At the r2SCAN level, AgMg$_{4}$ (space group R$\bar{3}$m, no. 166) shows an interband ε2 (3 eV) of 2.4 and an interband ε2 (5 eV) of 0.82.
According to HSE06, K$_{4}$O$_{12}$Br (space group Im$\bar{3}$, no. 204) has a sizes of the largest moments within atomic spheres (O) of 0.46 μB.
According to r2SCAN, Bi$_{2}$OF$_{4}$ (space group C2/c, no. 15) has an electron mass (at 14° from the normal to the ab plane) of 0.62 m_e, an electron mass (at 14° from a) of 1.4 m_e and an electron mass (along b) of 4.8 m_e.
According to r2SCAN, NpMgO$_{4}$ (space group Cmmm, no. 65) has a nearest neighbours (Np–O) of 1.92 Å and a nearest neighbours (Mg–O) of 2.04 Å.
At the r²SCAN+rVV10 level, BiLaRb$_{2}$Te$_{4}$ (space group P2/m, no. 10) shows an electron effective mass of 0.30 electron masses.
According to r2SCAN, Al$_{5}$Cu$_{2}$Hf (space group I4/mmm, no. 139) has a permittivity at 633 nm (ε1) of 4.1 and a permittivity at 633 nm (ε2) of 28.
At the r2SCAN level, Zr$_{8}$C$_{3}$Sb$_{2}$N$_{3}$ (space group P$\bar{3}$m1, no. 164) shows an electrons per atom (filled shells, Sb 5p) of 3.5, a band centre from the Fermi level (filled shells, Sb 5p) of -3.75 eV, an electrons per atom (filled shells, N 2p) of 4.1 and a band centre from the Fermi level (filled shells, N 2p) of -5.24 eV.
At the r2SCAN level, AgCu$_{4}$U (space group F$\bar{4}$3m, no. 216) shows an electrons per atom (filled shells, U 6d) of 3.4, a band centre from the Fermi level (filled shells, U 6d) of -3.10 eV, an electrons per atom (filled shells, U 5f) of 3.0, a band centre from the Fermi level (filled shells, U 5f) of -0.64 eV, an electrons per atom (filled shells, Cu 3d) of 9.7 and a band centre from the Fermi level (filled shells, Cu 3d) of -3.31 eV.
According to r2SCAN, Sn$_{4}$Ni$_{15}$Mg (space group P4/mmm, no. 123) has a volume of 12.4 Å³ per atom.
According to r²SCAN+rVV10, C$_{4}$H$_{4}$CdN$_{6}$S$_{4}$ (space group C2/c, no. 15) has a shear modulus of 6.3 GPa, a Young's modulus of 17.3 GPa, a Poisson ratio of 0.36, a density of 2.44 g/cm³, a hydrostatic bulk modulus of 20.2 GPa and a universal anisotropy index of 3.1.
According to r2SCAN, SnPd$_{2}$Ge (space group P2$_{1}$/m, no. 11) has a nearest neighbours (Pd–Ge) of 2.51 Å and a nearest neighbours (Pd–Sn) of 2.66 Å.
According to r2SCAN, Fr2TlF4 (space group I4/mmm) has a volume of 24.2 Å³ per atom.